DFT results

When BeTe (F-43m) (+1.5% shear strain between [110] and [001]) is calculated with MS1, the theoretical minimum direct band gap is 3.941 eV. When unstrained BeTe (F-43m) is measured, the smallest direct gap is 4.1 eV (298 K).

We ran PET-OMAD-S (machine-learned potential) on MgZr2Rh (P4mm, No. 99) (uniaxial strain ε = +1% along [110]) (remark: without LO-TO splitting) and found that its highest optical phonon frequency at Γ is 301 cm-1.

When ZrTeSe4 (C2/m, No. 12) is calculated with rVV10, the directional harmonic mean hole mass ⟨1/mh*⟩⁻¹ is 0.131 m0, the Hill-averaged shear modulus GH is 20.23 GPa, the Young's modulus E in the Hill approximation is 50.52 GPa and the Poisson's ratio (Voigt–Reuss–Hill average) is 0.248.

We ran HSE06 on Zr2AuAs4 (P-4m2, No. 115) and found that its lowest zone-centre optic mode frequency (negative when imaginary) is 52.00 cm-1.

When K2Na2PbO4 (C2/m, No. 12) is calculated with RPA@r2SCAN, the formation energy per atom is -1.41 eV/atom.

We ran PBEsol on ScTaO4 (I-4m2) and found that its atomic volume is 13.1 Å3/atom.

When Mg3ZnSi2O8 (Cm, No. 8) (uniaxial strain ε = +3% along [001]) is calculated with HSE06, the lattice constant a is 9.311 Å, the b-axis lattice constant is 2.748 Å, the lattice parameter c is 9.697 Å, the mass density is 4.317 g cm⁻³, the ⟨dNN⟩ is 1.857 Å and the shortest Si nearest-neighbour distance is 1.724 Å.

We ran WC on RhCuAl (P-3m1, No. 164) and found that its density of states within about 0.2 eV of the Fermi energy is 0.491 states/eV per atom.

When KVCl6 (F-43m, No. 216) is calculated with HSE06, the atomic volume is 30.4 Å3/atom.

When TaRh2Al3 (P4/mmm) is calculated with HSE06, the atomic volume is 14.2 Å3/atom.

When Mg4ZnCd3In4 (P-43m, No. 215) is calculated with r²SCAN, the theoretical bandgap is 0.00 eV.

We ran r²SCAN on CoNiTe2O2 (P4mm) (+1.2% biaxial strain in the (001) plane) (remark: doubtful) and found that its atomic volume is 17.8 Å3/atom.